Simulation summary

Compound	Space group	Case	Functional	Remark	Result
amorphous multicomponent oxide with In, Ga and Zn cations in a mole ratio of 1:3:6	-	O atom (bonded to 1 Ga and 2 Zn; 3.82 Å from the defect) at an O vacancy (charge 0; the missing O was bonded to 1 Ga and 2 Zn; nearest metals Ga at 1.5 Å, Zn at 1.6 Å, Zn at 2.6 Å, Ga at 2.9 Å and Zn at 3.7 Å)	LAK on r2SCAN geometries	such values missed their lab check; a learned potential made the glass; includes a lasting rearrangement of the glass	¹⁷O quadrupole coupling constant (C_Q) 4.37 MHz
a 2-atom Co cluster on α-cristobalite SiO2(101) with 4.9 F per nm²	-	lowest form found, unreacted with the surface	r2SCAN+rVV10	this method missed its lab check; the flat form isn't level	E_b/n relative to isolated adatoms (positive = attractive) 1.16 eV; E_(N−1) + E_1 − E_N (adsorbed clusters and isolated adatom) 2.32 eV; E_b = (E_slab + n E_atom − E_cluster/slab)/n 1.44 eV
CCHC(C)O on the (110) surface of molybdenum	-	-	rev-vdW-DF2	-	minimum adsorbate–surface C–Mo distance 2.03 Å; minimum adsorbate–surface O–Mo distance 2.11 Å; maximum C-C bond length within the adsorbate 1.47 Å; C–H bond length in the adsorbate 1.09 Å; C–O bond length in the adsorbate 1.34 Å
polar orthorhombic (Pca21) ZrO2 with La on 6.25% of the cation sites and compensating vacancies on 1.56% of the O sites	-	(001) film at +2% biaxial strain, one quasi-random Zr30La2O63 cell	r²SCAN	not checked against measurements	a-axis lattice parameter 5.423 Å; unit-cell dimension along the b axis 5.201 Å; unit-cell dimension along the c axis 5.088 Å
Mo-doped polar orthorhombic (Pca2_1) ZrO2 with Mo on 6.25% of the cation sites and compensating vacancies on 3.12% of the cation sites	-	σ = 0, Zr29Mo2O64 SQS (one configuration), homogeneous P reversal through Pbcm, O anions traversing the metal planes	PBEsol	not checked against measurements	ferroelectric switching barrier 128.0 meV per formula unit; energy difference between the reversed and initial states at fixed dopant positions 3.7 meV per formula unit; spontaneous polarization P_s (half the switched charge along c) 67.1 μC cm⁻²
C(ads) on Co(0001)	-	-	r2SCAN+rVV10//rev-vdW-DF2	the same calculation in rev-vdW-DF2 missed its lab check	ΔE_form (ref. CH4(g) and H2(g)) 2.51 eV
single Cu-for-Ru substitution 4.2 Å under the mixed Al–Ru termination of RuAl(110)	-	-	rev-vdW-DF2	this method missed its lab check on pure metals	Cu_Ru defect formation energy with chemical potentials from solid Cu and solid Ru 0.33 eV
bare cubic TaN(100), distorted	-	C atom (in C2H3O; bonded to O and C, and to Ta of the surface) of reacted acetic acid (split into C2H3O (on Ta) and OH (on Ta)), coverage 0.65 per nm²	r2SCAN+rVV10	the thin slab distorts; the surface is metastable, as it has a lower form; other products may be lower	length of the C–O bond 1.29 Å; bond distance R(C–C) 1.49 Å; bond length between adsorbate C and surface Ta 2.20 Å; height h above the top non-H atom of the adsorbate-free slab 1.5 Å
amorphous HfO2 with 6.7×10¹⁴ OH/cm²	-	reaction O-H* + HfCp(NMe2)3 → O-Hf(C5H5)(NMe2)2* + HNMe2 (HfCp(NMe2)3 = (cyclopentadienyl)tris(dimethylamido)hafnium) at a full inhibitor layer of aniline (bound by aniline + OH* → C6H6N* + H2O; 4.2 per nm²), less one molecule per cell,, cell footprint 1.19 nm²	ωB97M-V//r2SCAN+rVV10	not checked against measurements; a surface atom is drawn up, over an unknown barrier; an unconfirmed saddle; one patch of a glass that a learned potential made	ΔE‡ relative to the separated reactants 0.67 eV; activation energy E_a referenced to the adsorbed state 1.61 eV; ΔE_TS = E_TS(with inhibitor) − E_TS(without inhibitor), best site on each surface 2.48 eV
tetragonal niobium trialuminide (NbAl3)	I4/mmm	interstitial oxygen (O_i) diffusion, direction of maximum diffusivity, lying in (001), in 1 bar H2O + 1 bar H2, extrapolated from the dilute limit ignoring compound formation	RPBE + harmonic transition-state theory on rescaled r2SCAN geometries and vibrations	not checked against measurements	log10 permeability in atoms/(m·s) at 100 °C -1.6; log10 permeability in atoms/(m·s) at 400 °C 8.2; log10 permeability in atoms/(m·s) at 800 °C 12.9
ionizing electron–Rh(CO)2 collision in the gas phase that yields the Rh(CO) cation, a neutral CO fragment and 2 free electrons	-	-	ωB97M-V//ωB97X-D3(BJ)	not checked against measurements; unsure, as CCSD(T) disagrees	minimum energy thermochemically required for the reaction at 0 K 8.92 eV
Σ21 (111) twist grain boundary in fcc Ag	-	-	RPBE	not checked against measurements	work of separation, W_sep 0.95 J/m2
rock salt GaN with Zn on 25% of the cation sites and Ti on 25% of the cation sites	-	stress-free, one quasi-random Ga24Zn12Ti12N48 cell	r2SCAN+rVV10	not checked against measurements	a-axis lattice parameter 4.251 Å
rearranged form of fluorinated rutile TiO2(110), with terminal F and bridging F, after replacing 1.7 O per nm² by 2 F each	-	removal of one surface atom as TiF4(g), simulation cell with a 1.15 nm² cross-section parallel to the surface	rev-vdW-DF2//r2SCAN+rVV10	not checked against measurements; a rebuilt layer, which a real surface needn't reach; an upper bound; sensitive to the slab's thickness	ΔE_removal at the most favorable site found, with any ligands drawn from the surface 2.01 eV
amorphous phase of TiSi2O6	-	one H2 molecule, at the bottleneck of one simulation cell, within a ring of 2 Ti, 4 Si and 6 O, centered 1.94 Å from the nearest atom of the unperturbed glass, shortest contact H···O 2.26 Å	r2SCAN on r2SCAN+rVV10 geometries	not checked against measurements; a learned potential made the glass	permeation barrier (highest point on the lowest-barrier path through the glass, relative to the free gas) 0.43 eV
unsupported monoclinic θ-Al2O3(001) film (C2/m, 6 cation layers)	-	Miller indices referred to a 11.8 × 2.9 × 5.6 Å cell, 2×1 surface cell, 1 H2O adsorbed per 34 Å² cell on each surface	r2SCAN+rVV10	not checked against measurements; sensitive to the arrangement of H	absolute vacuum-level difference between the two surfaces 0.00 eV; Δ(E_vac − E_VBM) relative to the bare film (bulk VBM, mean of the two faces) -1.15 eV